First-principles data

Crystal, Space group, Functional, Result
Cs2Li2PtO4, C2/m, r²SCAN+D3(BJ)-ATM, formation energy per atom -1.43 eV atom⁻¹
CaAlSbO, "P6₃mc, hexagonal", mBJ, orientationally averaged effective hole mass (harmonic average) 0.339 m_e